{"formula": "gaseous Sr(OH)2", "case": "name: dihydroxostrontium", "xc": "binary-encounter-Bethe (BEB) theory on Hartree-Fock orbitals with an ωB97M-V threshold", "remark": "not checked against measurements", "total electron-impact ionization cross section at 70 eV [Å²]": 7.80, "total electron-impact ionization cross section at 100 eV [Å²]": 7.63, "total electron-impact ionization cross section at 200 eV [Å²]": 6.16, "total electron-impact ionization cross section at 500 eV [Å²]": 3.68, "total electron-impact ionization cross section at 1000 eV [Å²]": 2.24}
{"formula": "gaseous H2CS", "case": "name: thioformaldehyde", "xc": "binary-encounter-Bethe (BEB) theory on Hartree-Fock orbitals with an ωB97M-V threshold", "remark": "not checked against measurements", "total electron-impact ionization cross section at 70 eV [Å²]": 6.37, "total electron-impact ionization cross section at 100 eV [Å²]": 6.00, "total electron-impact ionization cross section at 200 eV [Å²]": 4.55, "total electron-impact ionization cross section at 500 eV [Å²]": 2.57, "total electron-impact ionization cross section at 1000 eV [Å²]": 1.54}